| formula | space group | system | method | remark | result |
|---|---|---|---|---|---|
| cubic ordered ZnSe₀.₂₅S₀.₇₅ | P-43m | Taᵢ defect, an ordered alloy | r²SCAN with HSE06 band edges | a lower state may be missing; a further charge may be stable | lowest thermodynamically stable charge state -1 e |
| reaction Si3H8* → SiH3SiHSiH3* + H* on Si-terminated PtSi(011) (axes b < a < c) precovered with 3.8 CH3 per nm² | - | 1.58 nm² cell | rev-vdW-DF2 | - | dTS(Si-H), breaking bond 1.64 Å; transition-state imaginary-mode wavenumber with immobile slab atoms, sign dropped 202 cm-1; q_ads(TS), net Bader charge -0.21 e; zero-point vibrational energy correction to the forward reaction barrier -0.07 eV |
| F segregated to the coincidence interface between Ru(0001) and Si-terminated 3C-SiC(111) | - | one solute atom per 0.76 nm², matched at 4:3 surface cells, rotated by 30°, SiC strained by 1.4% and 1.4% | DFT (r2SCAN) | this method missed its lab check; an idealized interface, with no sites tried inside the SiC; includes a transfer of charge that parted faces wouldn't have | Rice-Wang change in cleavage work per impurity atom (negative when embrittling), impurity left on the SiC side of the cleaved interface -4.44 eV; change in work of separation per unit area, solute on the SiC fracture surface -0.94 J m-2 |
| tetragonal GeO₂ | - | vanadium on the germanium site, net spin 1 μB at charge 0 and 2 μB at charge -1 | DD-r²SCAN | such barriers missed their lab check, and real ones can be far lower | classical thermal barrier for electron capture from the 1D configuration-coordinate model, starting charge state 0 0.32 eV; nonradiative electron capture barrier in the Marcus approximation, charge state 0 before capture 0.32 eV; classical barrier for hole capture at charge state -1 (configuration-coordinate diagram) 1.13 eV; activation barrier for capture of a hole at charge -1, Marcus model 1.08 eV |
| N₂H₄ on Ru(10-15) with 1.2 chd nm⁻² preadsorbed | - | 1.69 nm² cell, chd: 1,3-cyclohexadiene | rev-vdW-DF2 | - | q_ads (Bader) 0.15 e; adsorbate-induced work function change -0.69 eV; highest harmonic vibrational frequency of the adsorbate 3386 cm-1 |
| cubic Cu | Fm-3m | Co_Cu–S_Cu defect pair, 108-site supercell, 3.59 Å apart, on lattice sites 3.57 Å apart, sharing 4 host neighbours | DFT (r2SCAN) | this method missed its lab check on indium's pairs in Cu and Ag; a lower filling of the d orbitals may be missing | binding energy of the complex (positive if association is favoured) -0.062 eV |
| low-density amorphous SiO₂ network | - | one NO molecule, at one cell's bottleneck, centred 3.44 Å from the nearest atom of the undisturbed glass, closest contact O to O 3.07 Å, at the transition state | r²SCAN+rVV10 | the glass is a bond-switching model; the search can miss sites where the gas takes an electron or reacts; what the saddle joins is unconfirmed; the top is approximate, as no saddle converged | ω_harm of the guest (highest mode, fixed host) 1990 cm-1; 2nd highest harmonic vibrational wavenumber of the guest in the rigid glass 70 cm-1; 3rd highest harmonic frequency of the guest (host atoms fixed) 50 cm-1; 4th highest harmonic normal-mode frequency of the gas species with the glass network fixed 40 cm-1 |
| Al2SbAs | P-4m2 | interstitial O, an ordered alloy, with the pure elements as reservoirs | hybrid DFT (HSE06) | not converged with the cell's size; a lower state may be missing; not checked against measurements | defect formation energy at the valence band maximum (q = 0) -1.81 eV |